Simulation summary

According to HSE06 on r²SCAN geometries, a Ga atom (bonded to 4 O; 2.86 Å from the defect) at interstitial H (charge -1; as H on metal; nearest metals Zn at 1.7 Å, Zn at 1.7 Å, Ga at 2.9 Å, Zn at 3.1 Å and Ga at 3.4 Å) in amorphous In-Ga-Zn oxide (In:Ga:Zn = 1:3:6) (remark: such values missed their lab check; a learned potential made the glass; usually not the lowest form at this charge) has a ⁷¹Ga C_Q of -27.8 MHz.
At the PBEsol (partly with r²SCAN force constants) + T-matrix and Boltzmann transport level, B on In's site in bixbyite In2O3 in Ia-3 (C2-symmetric In site, charge +2, B relaxed off the site, no free-carrier scattering, 1e20 defects/cm³) (remark: the same calculation in r2SCAN missed its lab check on dopants that give free carriers) shows a mean inverse phonon lifetime at 0.5 THz from the defect mass difference alone of 0.014 ns⁻¹, a mean inverse phonon lifetime at 1 THz from the defect mass difference alone of 0.20 ns⁻¹, a mean inverse phonon lifetime at 1.5 THz from the defect mass difference alone of 0.92 ns⁻¹, a mean inverse phonon lifetime at 2 THz from the defect mass difference alone of 2.7 ns⁻¹, a mean inverse phonon lifetime at 3 THz from the defect mass difference alone of 11 ns⁻¹ and a mean inverse phonon lifetime at 4 THz from the defect mass difference alone of 34 ns⁻¹.
According to HSE06-D3(BJ)//r²SCAN+rVV10, the reaction SiH3Cl(g) → SiH3* + Cl* (dissociative adsorption) at two top atoms that face each other across a trough (bare Si and bare Si) on Si(110) surface with all other surface sites capped by H (surface cell area 1.25 nm²) (remark: r2SCAN+rVV10 missed its lab check on barriers) has an activation barrier relative to the adsorbed state of 0.47 eV, a relative energy of the transition state (zero = separated reactants) of 0.09 eV, an E_a,rev of 2.62 eV and an overall activation energy, largest rise from any state to a later one of 0.47 eV.
At the rev-vdW-DF2//r²SCAN+rVV10 level, the reaction WF6 → WF5* + F* (dissociative adsorption) on (110)-oriented W surface carrying 50% of a monolayer of O in threefold hollows with 2×1 ordering (surface cell area 1.13 nm²) (remark: not checked against measurements; a structure isn't fully relaxed) shows a reaction energy from separated reactants to product of -0.61 eV.